Simulation summary

r²SCAN gives a (101)-oriented surface of Al<sub>8</sub>CaMn<sub>4</sub> (space group I4/mmm, #139) a surface energy of 1.47 J/m².

r²SCAN gives a (10-12)-oriented surface of Bi<sub>2</sub>La<sub>3</sub>S (space group P-3m1, #164) a work function Φ of 3.15 eV.

r2SCANh gives spinel GeNi<sub>2</sub>O<sub>4</sub> a formation enthalpy of -1.70 eV atom⁻¹.

HSE predicts that BaSrInNbO6 (space group F-43m) has a calculated bandgap of 5.21 eV.

r²SCAN gives a (100)-oriented surface of O<sub>4</sub>SiTi (space group Cmmm, #65) a surface energy of 0.91 J/m².

r2SCAN+rVV10 predicts that AgHoSSe (space group P3m1, #156) (remark: 4f moments left out) has a magnetic moment per atom of 0.00 μ_B/atom.

r²SCAN predicts that olivine-type Al<sub>2</sub>BeO<sub>4</sub> has an O vacancy formation energy E<sub>vac</sub> at the surface of 5.27 eV.

the study of a defect (r2SCAN, against HSE06's band edges, with one trapped carrier's self-interaction removed) predicts that a B interstitial defect in BiO<sub>19</sub>Ta<sub>7</sub> (space group P-6c2, #188) has an energy of formation of the defect with the Fermi energy at the gap centre, in the growth limit that favours it of -0.03 eV and a ΔE<sub>f</sub> of the interstitial (E<sub>F</sub> at mid-gap, μ of the pure element) of -2.79 eV.

r2SCAN+rVV10 predicts that a (010)-oriented surface of GeLi<sub>2</sub>Te<sub>3</sub> (space group Cmc2<sub>1</sub>, #36) has a surface energy of 0.31 J/m².

HSEsol predicts that Ag<sub>8</sub>F<sub>28</sub>Ga<sub>4</sub>IrMg<sub>3</sub> (space group Pm, #6) has a density of 5.65 g/cc and an E<sub>hull</sub> (compound itself excluded from the hull) of 50 meV/atom.

r²SCAN gives OReSc<sub>3</sub> (space group Cmcm, #63) a density of 6.91 g/cc, an E<sub>hull</sub> (compound itself excluded from the hull) of 94 meV/atom, an energy of cohesion of 5.80 eV atom⁻¹ and an electronic density of states at the Fermi level N(E<sub>F</sub>) of 0.43 per eV per atom.

the study of doping limits (r2SCAN, against HSE06's band edges) predicts that MgS<sub>2</sub>Zn (space group P-4m2, #115) has an n-type doping limit (E<sub>CBM</sub> − E<sub>F</sub>) of 0.02 eV, a p-type doping limit relative to the valence band maximum of 0.19 eV and a max(n-type doping limit below CBM, p-type doping limit above VBM) of 0.19 eV.

r²SCAN predicts that the (001) surface of PrMgGe (space group I4/mmm) has a work function Φ of 2.75 eV.

r²SCAN gives a neutral missing Cu atom in CdCu<sub>2</sub>S<sub>2</sub>Se<sub>2</sub>Sn (space group C2, #5) (Cu-rich) an E<sub>form</sub> of 0.48 eV.

r²SCAN gives a dilute Co solute in Nb5Si3 (space group I4/mcm) a Co solution enthalpy of -0.15 eV, a solution energy of Co at the solubility limit of 0.12 eV and a ΔV<sub>rel</sub>(Co) of -1.1 Å^3.

r2SCAN+rVV10 predicts that Bi<sub>2</sub>Se (space group P-3m1, #164) has a formation enthalpy of -0.19 eV atom⁻¹.

r²SCAN gives NaS<sub>5</sub>Sc<sub>4</sub> (space group Immm, #71) a Wulff shape elongation of 1.09, a flatness of the crystal's equilibrium form of 1.02, a dominant facet family's share of the equilibrium crystal shape (ECS) area of 56 %, a Wulff-averaged surface energy of 0.574 J/m², an energy of formation of a 5 nm nanocrystal of -1.968 eV atom⁻¹ and a sphericity of the equilibrium crystal shape of 0.83.

r2SCAN+U predicts that a (10-10)-oriented surface of hexagonal FeInO<sub>3</sub> has a H adsorption energy at an anion site of -1.21 eV.

r²SCAN gives CeInNi<sub>4</sub> (space group F-43m, #216) a formation enthalpy of -0.34 eV atom⁻¹.

HSE gives As<sub>2</sub>Ga<sub>3</sub>LiSe<sub>2</sub> (space group P-4m2, #115) a calculated direct band gap of 1.72 eV.

r²SCAN predicts that TmRuP (space group P-62m) has a formation enthalpy of -1.26 eV atom⁻¹.

r²SCAN gives C<sub>2</sub>MgNa<sub>2</sub>O<sub>6</sub> (space group R-3, #148) a formation enthalpy of -2.04 eV atom⁻¹.

r2SCAN+U gives Cu<sub>8</sub>O<sub>16</sub>Sr<sub>7</sub>V (space group Imm2, #44) a magnetic moment per atom of 0.06 μ_B/atom.

r²SCAN predicts that AlMn<sub>4</sub>O<sub>24</sub>Sb<sub>4</sub>Sr<sub>7</sub> (space group P1, #1) (remark: the magnetic order is undecided) has a magnetic moment per atom of 0.01 μ_B/atom.